Simulation summary

* monoclinic Li2HgSiS3Se (space group Cm): DFT (PBEsol) isotropic shear modulus μ (Hill approximation) 17.35 GPa, E_VRH 45.84 GPa, νH 0.321, isotropic aggregate VP 3.992 km s⁻¹, shear sound speed (polycrystalline) 2.049 km s⁻¹